Simulation summary

Compound  Symmetry  Theory  Result
HgAsS2Br  P2_1/m  r2SCAN+rVV10  magnitude of e²qQ/h at the Br site 298 MHz; position of the highest-frequency peak in the bromine NQR spectrum 149 MHz
RbMnUTe3  P2_1/m  r2SCAN+rVV10  magnitude of e²qQ/h at the Mn site 14.6 MHz; position of the highest-frequency peak in the manganese NQR spectrum 4.19 MHz
LaIr2B2  Fddd  r2SCAN  magnitude of e²qQ/h at the B site 1.12 MHz; position of the highest-frequency peak in the boron NQR spectrum 0.636 MHz
Rb2HgZn2Br6  P-1  r2SCAN+rVV10  magnitude of e²qQ/h at the Zn site 15.9 MHz; position of the highest-frequency peak in the zinc NQR spectrum 4.37 MHz
Mg2Au5Ga  I4/mmm  r2SCAN  magnitude of e²qQ/h at the Ga site 11.8 MHz; position of the highest-frequency peak in the gallium NQR spectrum 5.88 MHz
La2GeO2S3  Pnma  r2SCAN  magnitude of e²qQ/h at the Ge site 43.1 MHz; position of the highest-frequency peak in the germanium NQR spectrum 7.18 MHz; principal EFG component Vzz at the O site 0.43 ×10²¹ V/m²; oxygen electric field gradient (EFG) asymmetry parameter 0.81; magnitude of e²qQ/h at the O site 0.268 MHz; position of the highest-frequency peak in the oxygen NQR spectrum 0.073 MHz
K3Bi3NpS8  R-3m  r2SCAN+rVV10  magnitude of e²qQ/h at the Bi site 58.1 MHz; position of the highest-frequency peak in the bismuth NQR spectrum 8.89 MHz
NaGaF4  Pbcn  r2SCAN  magnitude of e²qQ/h at the Ga site 39.1 MHz; position of the highest-frequency peak in the gallium NQR spectrum 19.5 MHz